Computed values

crystal; system; theory; remark; ¹⁷O quadrupole coupling constant (C_Q) [MHz]; EFG tensor asymmetry
low-density amorphous InGaZnO4 (5.53 g/cm³); O atom (bonded to 2 Ga and 2 Zn at 1.88 to 2.26 Å), defect-free, melt-quenched sample 8; DFT (r2SCAN); "such values missed their lab check; a learned potential made the glass; the sign means little, as η is near 1"; -2.62; 0.91